Formula, System, Method, Remark, Shortest O–Ru bond length to the surface [Å], Distance from O to the farthest surface Ru atom bonded to it [Å], Height h above the top non-H atom of the adsorbate-free slab [Å]
clean (0001) surface of ruthenium, "O atom (bonded to 3 Ru of the surface; one of 2 alike) of reacted RuO4 (split into O2Ru (on Ru) and 2 × O (on Ru)), adsorbed at a surface density of 0.99 × 10¹⁴ per cm²", r2SCAN+rVV10, other products may be lower, 1.96, 2.02, 1.2